Task: estimate the rev-vdW-DF2 result for subsurface interstitial F under the Co/Si-terminated CoSi(100) surface (1.3 F atoms/nm², most stable site up to 2.15 Å deep) (remark: this method missed its lab check on pure metals).
Answer: energy relative to F on the surface 4.94 eV

Q: What does HSE06 on r²SCAN geometries give for bulk AlP (F-43m) in which C substitutes for 6.25% of the P (N_C = 1.5×10²¹ cm⁻³) (periodic charge-neutral doping, pristine r2SCAN lattice constants, SOC not included) (remark: not checked against measurements)?
A: The Fermi level below the valence band edge (undoped host with as many holes in rigid bands) is 0.216 eV and the density of states at the Fermi level (undoped host with as many holes in rigid bands) is 1e+22 per eV per cm³.

Task: estimate the r²SCAN with HSE06 band edges result for B on Mg's site in MgZn3Se4 (P-43m) (an ordered alloy, in the growth that favours it most, with chemical potentials relative to the elements of -0.17 eV for B and -2.64 eV for Mg) (remark: not checked against measurements).
Answer: formation energy with Fermi level at valence band top (charge +1) -0.16 eV, formation energy with Fermi level at valence band top (charge -1) 5.16 eV and formation energy with Fermi level in mid gap 1.16 eV

Q: What does DD-r²SCAN give for a pair made of aluminum-site gallium and a missing oxygen atom in theta-Al₂O₃ (lowest-energy structure taken separately for each charge) (remark: not checked against measurements)?
A: The lowest principal value of the elastic dipole (positive if it expands the crystal) (charge 0) is -6.1 eV, the middle principal value of the elastic dipole (positive if it expands the crystal) (charge 0) is 1.5 eV and the highest principal value of the elastic dipole (positive if it expands the crystal) (charge 0) is 2.8 eV.

Task: estimate the HSE06-D3(BJ)//r²SCAN+rVV10 result for the reaction CH3* + H* → CH4(g) (recombinative desorption) at two bonded surface atoms (Ga-CH3 and N-H) on GaN(101̄0), otherwise clean, with a single Sc in the closest top site of the same kind not bonded to the site (1.32 nm² slab cell) (remark: not checked against measurements).
Answer: reaction energy (to the separated products) 1.77 eV, reaction energy (to the adsorbed products, before desorption) 1.25 eV and desorption energy of the gaseous product 0.52 eV

Q: What does r²SCAN+rVV10 give for the reaction Y-O + HBr → Y-Br + H-O of one molecule with one Y-O bond in amorphous Y2O3 (at one 2.45 Å bond picked as typical, with the attacked Y bonded to 7 O, and the leaving O to 4 Y at angles of 88°, 91° and 141° to the bond) (remark: this method missed its lab check on reaction energies; a learned potential made the glass; other bonds change too; the search is unsure in glasses with a metal; the molecule falls apart with no barrier; the attacked bond doesn't fully break)?
A: The free energy of reaction (each gas at 1 bar, 25 °C) is -0.12 eV, the free energy of reaction (each gas at 1 bar, 400 °C) is 0.50 eV and the free energy of reaction (each gas at 1 bar, 900 °C) is 1.30 eV.

Task: estimate the RPBE//rev-vdW-DF2 result for the reaction HCHO* → HCO* + H* on Ru(0001) precovered with 2.9 tmm per nm² (1.02 nm² cell, tmm: trimethylenemethane) (remark: the reactant is unbound in this method, so this means little).
Answer: activation barrier from the adsorbed reactant 0.21 eV

Task: estimate the LAK ΔSCF on r²SCAN geometries result for an added O atom (bonded to 4 Ru at 1.91 to 1.93 Å; 3.5 Å into the electrode from the electrode's outer plane) at interstitial O (3.5 Å into the electrode from the electrode's outer plane) in a stack of amorphous SiO₂ capacitor with Ru(0001) electrodes and 1.1 excess O atoms per nm² (remark: atoms' shifts narrowly missed their lab check; one small model of the interface).
Answer: core-level O 1s binding energy (from the Fermi level, calibrated to one measured line) 531.41 eV

Q: What does PBEsol ΔSCF on r²SCAN geometries give for a pair made of hafnium-site yttrium and a missing oxygen atom in hafnon (HfSiO₄) (charge -1, atom: Y with 7 O at 2.22 to 2.40 Å, part of the defect) (remark: such values missed their lab check, which had only other elements)?
A: The core-level Y 3d binding-energy shift (relative to Y on Hf's site at charge -1) is 0.11 eV.

Task: estimate the G0W0@ωB97X-D3(BJ)//ωB97X-D3(BJ) result for gaseous MnCp(CO)(PH3) (name: carbonyl(cyclopentadienyl)(phosphine)manganese) (remark: not checked against measurements; a ground state's spin is unsure).
Answer: binding energy of occupied level 1 (counted from the highest, with levels of like energy grouped) 6.2 eV, binding energy of occupied level 2 (counted from the highest, with levels of like energy grouped) 6.5 eV, binding energy of occupied level 3 (counted from the highest, with levels of like energy grouped) 6.9 eV, binding energy of occupied level 4 (counted from the highest, with levels of like energy grouped) 7.5 eV, binding energy of occupied level 5 (counted from the highest, with levels of like energy grouped) 7.7 eV and binding energy of occupied level 6 (counted from the highest, with levels of like energy grouped) 7.9 eV

Task: estimate the LDA on r²SCAN+rVV10 geometries result for the 180° domain wall on the (101̄0) plane in wurtzite CuI (zigzag inversion domain wall, IDB* model) (remark: not checked against measurements; the functionals may have ended in unlike forms of the wall; a lower form on the path isn't counted).
Answer: wall energy 7.9 mJ/m²

Task: estimate the HSE06 result for a Ga dangling bond (backed by two As and one O) with added OH near the interface of Al2O3 on cation-terminated In0.5Ga0.5As(001) (0.3 Å inside In₀.₅Ga₀.₅As from interface 2, where its bottom cation-terminated (001) surface meets Al₂O₃) (remark: one site in one model; shallow levels aren't counted; a lower structure may be missing; the passivant also bonds to other atoms).
Answer: stable charge across the gap of In0.5Ga0.5As 0.00 e

Q: What does r²SCAN on HSE06 geometries give for a pair made of zirconium-site titanium and a missing oxygen atom in monoclinic ZrO₂ (P2₁/c, monoclinic) (0 charge state, total spin 1, O site with 3 bonds to Zr averaging 2.09 Å, approximate point group C1)?
A: The net spin on all the O atoms is 0.35 electrons, the net spin on all the Ti atoms is 1.23 electrons and the net spin on all the Zr atoms is 0.42 electrons.

Task: estimate the r²SCAN-D4//ωB97X-D3(BJ) result for the gas-phase formation of SiHI₂OOH and H₂ from SiH₂I₂ and H₂O₂ by protonolysis.
Answer: reaction enthalpy at 298 K -87.2 kJ/mol

Task: estimate the r²SCAN+rVV10 result for one Na atom on free-standing pristine graphene, at 2% biaxial tension (where the atom settles on the sheet).
Answer: Bader charge of Na 0.93 e and shortest Na-C distance 2.63 Å

Task: estimate the r2SCAN result for hafnium-site rhenium in HfC (Fm3̄m, cubic) (remark: not checked against measurements).
Answer: solution energy (against bulk Re and bulk Hf) 3.36 eV

Task: estimate the rev-vdW-DF2 result for SiH₂I₂ adsorbate on the clean (100) surface of copper (coverage 0.99 per nm², reacted: split into SiH2 (on Cu) and 2 × I (on Cu), 2 I-Si bonds opened) (remark: the same calculation in r2SCAN+rVV10 missed its lab check; other products may be lower).
Answer: reactive adsorption energy from the gas (negative if exothermic) -2.97 eV

Q: What does PBEsol give for Co (P63/mmc) (in hydrostatic tension)?
A: The lowest phonon frequency (over a small supercell's wavevectors without the translations, negative if imaginary, at 4% mean linear strain) is 2.84 THz and the lowest phonon frequency (over a small supercell's wavevectors without the translations, negative if imaginary, at 6% mean linear strain) is 1.29 THz.

Q: What does PBE0-D3(BJ)/SMD//B3LYP-D4 give for the Ge–H oxidation reaction between the germanium model cluster Ge(GeH₃)₃-H and H₂SO₅ in water (microsolvated by 3 additional waters, 1 M etchant with its components preassociated, oxidation in a single step) (remark: this method missed its lab check; B3LYP-D4 and ωB97M-V disagree, so the saddle may be misplaced; ωB97M-V's barriers for Ge and SiGe are far above those from measured etch rates)?
A: The Gibbs energy barrier at 25 °C (largest rise from the reactants or any minimum reached first) is 82.2 kJ/mol and the log10 of the Eyring rate per bond in s⁻¹ (25 °C, 1 mol/L of preassociated etchant) is -1.6.

Q: What does RPBE + harmonic transition-state theory on rescaled r²SCAN geometries and vibrations give for an excess hydrogen atom in a-TaC (average over simulation cells, without tunneling correction) (remark: not checked against measurements; the glass itself settled at a site, which makes this unsure; for H in metallic glasses such barriers are mostly above the measured ones; a learned potential made the glass; may be off by several orders of magnitude)?
A: The log10 of the diffusivity in m²/s (25 °C) is -30.5, the log10 of the diffusivity in m²/s (100 °C) is -25.7 and the log10 of the diffusivity in m²/s (400 °C) is -17.0.

Task: estimate the r²SCAN+rVV10//rev-vdW-DF2 result for RuCl₂(CO)₃(ads) → RuCl₂(CO)₂(ads) + CO(ads) on mixed-terminated (Al/Ru) RuAl(110) (remark: this method puts whole depositions too far uphill; the slab's lower magnetic state isn't used).
Answer: reaction energy (each species adsorbed separately) -0.83 eV

Task: estimate the rev-vdW-DF2 result for one Sb atom adsorbed on clean p(2×2)-reconstructed Ge(100) with asymmetric dimers (unreacted with the surface) (remark: the same calculation in r2SCAN+rVV10 missed its lab check; may include a change of the surface itself; the intact adatom is only metastable).
Answer: binding energy against the free atom (positive if bound) 2.79 eV

Q: What does HSE06 give for a pair made of hafnium-site lutetium and lithium at an interstitial site in baddeleyite-type HfO₂ (charge +1, spin 1/2, about C1 symmetry, nucleus: O with 3 Hf at 2.06 to 2.14 Å, 2.65 Å from the atom with the most spin)?
A: The net p spin on the atom (in its PAW sphere) is 0.049 electrons.

Q: What does optB88-vdW//rev-vdW-DF2 give for (CH₃)₃CNH₂* → CH₃C(CH₂)(CH₃)NH₂* + H* on EtCp-precovered Rh(111) (1.9 EtCp/nm²) (simulation cell of 1.57 nm² in the surface plane) (remark: the same calculation in rev-vdW-DF2 missed its lab check on clean surfaces' barriers; any barrier to entering the layer is left out)?
A: The energy of the transition state relative to the gas-phase reactant is -0.34 eV.

Q: What does DD-PBE0 on HSE06 geometries give for a pair made of lanthanum-site hafnium and a missing oxygen atom in hexagonal La₂O₃ (charge -2, spin 3/2, on the O site with 4 La at a mean 2.39 Å, about C3v symmetry, nucleus: Hf with 3 O at 2.02 Å, part of the defect, 3.41 Å from the atom with the most spin) (remark: the ground state is unsure)?
A: The net spin on the atom (in its Voronoi cell) is 0.234 electrons.

Q: What does PBEsol on r²SCAN+rVV10 geometries give for SrHfO₃ (perovskite, 8 f.u.) with 1 La-for-Sr and 1 Na-for-Sr substitutions (lowest-energy configuration found, zero stress, space group Pm, pseudocubic axes with a ≤ b ≤ c) (remark: not checked against measurements)?
A: The mean Born effective charge of Sr along a is 2.48 e, the mean Born effective charge of Sr along b is 2.55 e, the mean Born effective charge of Sr along c is 2.48 e, the mean Born effective charge of La along a is 3.94 e, the mean Born effective charge of La along b is 3.82 e and the mean Born effective charge of La along c is 4.32 e.

Q: What does transition-state theory with Eckart tunneling on PW6B95-D3(BJ)//ωB97X-D3(BJ) give for the gas-phase abstraction Ru(CH3)Cp(CO)2 + O → Ru(CH2)Cp(CO)2 + OH (remark: not checked against measurements; one step's saddle wasn't found in DFT)?
A: The log10 of the rate constant in cm³ molecule⁻¹ s⁻¹ (100 °C, high-pressure limit) is -10.2, the log10 of the rate constant in cm³ molecule⁻¹ s⁻¹ (200 °C, high-pressure limit) is -10.6, the log10 of the rate constant in cm³ molecule⁻¹ s⁻¹ (300 °C, high-pressure limit) is -10.8 and the log10 of the rate constant in cm³ molecule⁻¹ s⁻¹ (400 °C, high-pressure limit) is -11.0.

Task: estimate the r2SCAN result for diffusion of the pair of substitutional B and a vacancy on Si sites in bulk tetragonal MoSi2 (remark: this method missed its lab check).
Answer: migration barrier 0.61 eV

Task: estimate the TASK on r²SCAN geometries result for AlP (F-43m) with Si on 3.12% of the Al sites (7.6×10²⁰ cm⁻³) (periodic array of neutral dopants, at the undoped r2SCAN lattice, no spin-orbit coupling) (remark: not checked against measurements).
Answer: shift of the valence band edge on doping (aligned at the host's cores) -0.031 eV, spectral weight kept by the valence band edge 99 %, share of the valence band edge on Si 0.3 %, shift of the conduction band edge on doping (aligned at the host's cores) -0.098 eV, spectral weight kept by the conduction band edge 98 % and share of the conduction band edge on Si 4.2 %

Task: estimate the r²SCAN on HSE06 geometries result for lithium at a substitutional site in cubic diamond (C) (charge -2, spin 1/2, about C3v symmetry, nucleus: C with 4 C at 1.49 to 1.55 Å, 1.49 Å from the atom with the most spin, mean of 3 alike).
Answer: net spin on the atom (in its Voronoi cell) -0.003 electrons

Task: estimate the rev-vdW-DF2 result for CO₂ on Ni/Si-terminated NiSi(111) with 8.6 preadsorbed CO per nm² (simulation cell of 1.16 nm² in the surface plane) (remark: this method missed its lab check on clean surfaces; the layer rearranges into a higher form than its reference, and a lower one may exist).
Answer: adsorption energy (negative if bound) -0.37 eV and change in adsorption energy from the clean surface (positive if weaker) 0.51 eV

Task: estimate the r²SCAN-D4//ωB97X-D3(BJ) result for the gas-phase ligand exchange TaI5 + TiCl4 → TaClI4 + TiCl3I (remark: not checked against measurements).
Answer: transition-state enthalpy at 298 K (relative to the separated reactants, singlet path, step 1 of 2) -9.7 kJ/mol